DFT results

## Cd3F2Br4 [I4/mmm], +2.4% biaxial strain in the (001) plane
HSE06@PBE results
computed bandgap energy: 2.84 eV